DFT results

zinc phosphide in Ia-3, cubic, ε_biax = +1% in the (001) plane by PET-MAD-S 1.6+D3(BJ) (machine-learned potential) → strain energy per atom 1.171 meV atom⁻¹, average in-plane stress (σ_xx + σ_yy)/2 (tensile > 0) 1.062 GPa